Calculated properties

compound, space group, system, theory, defect formation energy [eV]
Ge2STe, "Cm, monoclinic", "neutral native germanium interstitial, 36 atoms per supercell, pure elements as reference", MACE-MPA-0 (machine-learned potential), 0.78